According to PBEsol, Mg₃GeC₂N₆ in C2/m (remark: doubtful: it relaxed to a cell whose proportions differ from the given one's by over 8%) has a longitudinal wave velocity of the polycrystalline aggregate of 6.121 km s⁻¹, a transverse wave speed cT in a polycrystalline solid of 2.784 km s⁻¹ and a Debye temperature (elastic) of 411.9 K.

According to HISS, InHF₂ in C2/m has a computed Eg of 3.5 eV.

According to r²SCAN, AgCuSn in Amm2 has a calculated density of 8.642 g/cm^3, an average nearest-neighbor distance of 2.694 angstrom, a unit cell dimension a of 3.016 angstrom, a lattice constant b of 2.930 angstrom, a unit-cell parameter c of 12.61 angstrom and an average nearest-neighbor distance at the 11-coordinate Cu site of 2.918 angstrom.

According to PBEsol, Cd4HgS4Se in R3m has a ΔHf of -0.5 eV/atom.

According to PET-OMAD-S (machine-learned potential), In₂BSb₃ in I4̄m2 (remark: without LO-TO splitting) has a maximum zone-center phonon frequency (no LO-TO splitting) of 465 cm^-1.

According to r²SCAN, NaAg2TiF7 in Cm (remark: doubtful: the cell and its end members may not have kept one structure) has a formation energy referenced to the R3m phases of Ag₃TiF₇ and Na₃TiF₇ of 0.920 meV per atom.

According to HISS+SOC, WIrGe in F-43m has a density of states within about 0.2 eV of the Fermi energy of 0.516 states/eV per atom and an average vF of 3.868 10⁵ m/s.

At the r²SCAN level, Ti4MoWAl6 in C2/m (+1.6% uniaxial strain along [010], other dimensions held) shows a density of states within about 0.4 eV of the Fermi energy of 0.580 states/eV per atom, a strain energy Es of 2.832 meV per atom and an applied uniaxial stress (σ > 0 for tension) of 3.732 GPa.

According to PET-MAD-S 1.6 (machine-learned potential), SnSi4C5 in Imm2 has a transverse wave speed cT in a polycrystalline solid of 6.062 km s⁻¹ and a Debye temperature (elastic) of 884.2 K.

At the DSH+SOC level, zinc-blende BeSe in F-43m (-0.5% biaxial strain in the (001) plane) shows a computed Eg of 3.8 eV. In the lab, unstrained BeSe (adamantine, F-43m) shows a band gap of 4.3 eV (300 K).

At the r²SCAN level, SrZnTeO₅ in C2/c (remark: doubtful) shows a reciprocal of the direction-averaged inverse hole effective mass of 2.030 mₑ.

According to PET-OMat-S (machine-learned potential), MgHg₂ZnSe₄ in P4̄2m has a volume of 28 Å³/atom.